First-principles data

tetragonal Ba2MgZn3Al4 (space group P-4m2), neutral aluminum interstitial (Al_i), 30-atom cell, chemical potentials of the pure elements
functional: SevenNet-l3i5 (machine-learned potential)
formation energy: 0.44 eV

hexagonal HfZr2N3 (space group P-6m2), neutral vacancy on the zirconium sublattice (VZr) (site 2 of 3), 48-atom cell, chemical potentials of the pure elements
functional: hybrid DFT (HSE06)
remark: doubtful: it includes the strain energy of another functional's geometry
formation energy: 4.55 eV

monoclinic MgZr3Pt2PdIn2 (space group Cm), neutral indium-on-zirconium antisite (InZr) (13-fold site), 27-atom cell, chemical potentials of the pure elements
functional: DFT (r2SCAN)
formation energy: 1.33 eV

tetragonal Ba2Au4In3Sb (space group P-4m2), neutral vacancy on the barium sublattice (VBa), 30-atom cell, chemical potentials of the pure elements
functional: rMS-RPBEl
remark: doubtful: it includes the strain energy of another functional's geometry
formation energy: 3.10 eV

monoclinic Pb4SnS5 (space group C2/m), neutral copper at an interstitial site (Cu_i), 30-atom cell, chemical potentials of the pure elements
functional: r2SCAN+rVV10
formation energy: 1.63 eV

rhombohedral Hf2Ti3Rh (space group R-3m), neutral hafnium-on-rhodium antisite (HfRh), 24-atom cell, chemical potentials of the pure elements
functional: DFT (r2SCAN)
remark: doubtful: it includes the strain energy of another functional's geometry
formation energy: 3.90 eV

tetragonal Fe7Ir (space group I4/mmm), neutral vacancy on the iridium sublattice (VIr), 32-atom supercell, Ir-rich conditions
functional: DFT (LDA)
remark: doubtful: it includes the strain energy of another functional's geometry
formation energy: 3.23 eV

orthorhombic Y2PtSi (space group Amm2), neutral vacancy on the silicon sublattice (VSi), 24-atom cell, chemical potentials of the pure elements
functional: AM05
remark: doubtful: it includes the strain energy of another functional's geometry
formation energy: 2.12 eV

tetragonal FePd6Al (space group P4/mmm), neutral vacancy on the iron sublattice (VFe), 32-atom cell, chemical potentials of the pure elements
functional: r2SCAN+rVV10
remark: doubtful: it includes the strain energy of another functional's geometry
formation energy: 1.96 eV

monoclinic WMoSiGe3 (space group Cm), neutral vacancy on the tungsten sublattice (VW), 36-atom cell, chemical potentials of the pure elements
functional: rMS-RPBEl
remark: doubtful: it includes the strain energy of another functional's geometry
formation energy: 1.93 eV

Mg2ScCu (space group P4mm), neutral Cu vacancy, 32-atom cell, from the pure elements
functional: OFR2
remark: doubtful: it includes the strain energy of another functional's geometry
formation energy: 1.08 eV

tetragonal La8Sb5Te (space group I-4), neutral vacancy on the lanthanum sublattice (VLa) (site 1 of 2), 28-atom cell, chemical potentials of the pure elements
functional: vdW-DF3-opt2
remark: doubtful: it includes the strain energy of another functional's geometry
formation energy: 1.80 eV

monoclinic CrRu5 (space group Cm), neutral chromium-on-ruthenium antisite (CrRu) (site 1 of 5), 36-atom supercell, Cr-rich conditions
functional: DFT-PBEsol
formation energy: 0.20 eV

MgYSn2 (space group I-42m), neutral Sn vacancy (10-fold site), 32-atom cell, from the pure elements
functional: PET-OMAD-S (machine-learned potential)
formation energy: 1.93 eV

tetragonal Mo2CoNi (space group P4/mmm), neutral cobalt-on-molybdenum antisite (CoMo), 32-atom cell, chemical potentials of the pure elements
functional: DFT (r2SCAN)
formation energy: 0.34 eV

orthorhombic In4NP3 (space group Amm2), neutral vacancy on the indium sublattice (VIn) (next to 4 P), 32-atom cell, chemical potentials of the pure elements
functional: DFT (r2SCAN)
formation energy: 2.10 eV